Calculated properties

PbHg$_{2}$ZnTe$_{4}$ (R3m); PBEsol; ΔE$_{f}$: -0.15 eV per atom
Cu3PTe4 (I-42m); r2SCAN; DOS near E$_{F}$ (about ±0.2 eV): 0.151 states/eV per atom